compound, case, theory, Wiberg bond order from Zr to the ligand's O, lowest Wiberg bond order from Zr to water, highest Wiberg bond order from Zr to water
[Zr(H3SiO4)2(H2O)6]2+ cation in aqueous media, "dodecahedral, singlet, ligand bound by 2 O, protonated at O ×6; ligand, in any protonation state: silicate", ωB97M-V/SMD//B3LYP-D4 with no outer waters, 0.80, 0.29, 0.35